Ga5AlAsSb5 (space group Pm), neutral Al-on-Ga antisite (site 1 of 5), 24-atom cell; HSE06; calculated largest Eg near the Fermi energy 0.555 eV; calculated ε(lowest unoccupied) − ε(highest occupied) 0.555 eV
ordered In3Se1.5S2.5 (space group R3m); optPBE-vdW; D(E) averaged from about 0.4 eV below to about 0.4 eV above EF 0.332 states/eV per atom
Bi2UO6 (space group P-3m1), (11-20) surface plane, thickness t = 7.8 Å; HSE06; mean nearest-neighbour distance 2.098 angstrom; slab thickness between the outermost nuclei 6.019 angstrom; closest atom–atom distance 1.830 angstrom
CuMgP (space group P6_3mc), (11-20) surface plane, thickness t = 9.9 Å; HSE12s (remark: doubtful: the cells may differ in a second way, such as a distortion that only some of them made, so their differences needn't come from the stated change); ionization potential 4.29 eV
MnAsS4 (space group C2/m); rVV10; D(E) averaged from about 0.2 eV below to about 0.2 eV above EF 0.172 states/eV per atom; degree of spin polarisation around EF 1.20 %; Hill-averaged shear modulus GH 24.40 GPa; polycrystalline Young's modulus (Hill) 61.39 GPa; maximum atom-resolved spin moment 2.454 μB; Poisson's ratio (Voigt–Reuss–Hill average) 0.258
BiIrP (space group P2_1/c), (110) surface plane, thickness t = 8.6 Å; LDA; calculated E_gap 0.00 eV
CuAgLa2 (space group Pmn2_1), (100) surface plane, thickness t = 9.4 Å; BEEF-vdW; D(E) averaged from about 0.2 eV below to about 0.2 eV above EF 1.186 states/eV per atom
RuTi3 (space group P4/mmm); r2SCAN-L; D(E) averaged from about 0.2 eV below to about 0.2 eV above EF 1.263 states/eV per atom; avg. Fermi velocity vF 2.714 10⁵ m/s